Calculated properties

Calculations on gaseous TiCl3(StBu) (name: (tert-butanethiolato)trichlorotitanium) with G0W0@ωB97X-D3(BJ)//ωB97X-D3(BJ) (remark: not checked against measurements) yield an IE of occupied level 7, numbered from the top with degenerate levels merged of 12.6 eV, an IE of occupied level 8, numbered from the top with degenerate levels merged of 12.6 eV, an IE of occupied level 9, numbered from the top with degenerate levels merged of 12.7 eV, an IE of occupied level 10, numbered from the top with degenerate levels merged of 13.0 eV, an IE of occupied level 11, numbered from the top with degenerate levels merged of 13.5 eV and an IE of occupied level 12, numbered from the top with degenerate levels merged of 13.6 eV. With HSE06 on r2SCAN+rVV10 geometries, we obtain for the antipolar Pbca phase of Hf0.5Zr0.5O2 with Sc substituted on 12.5% of the cation sites and 3.12% of the O sites vacant for charge compensation (film constrained in plane to the (001) net of the polar phase, biaxially strained by +2%, own lowest-energy orientation, alloy modeled by one Hf14Zr14Sc4O62 SQS) (remark: not checked against measurements) a calculated band gap (counting any defect levels) of 5.23 eV.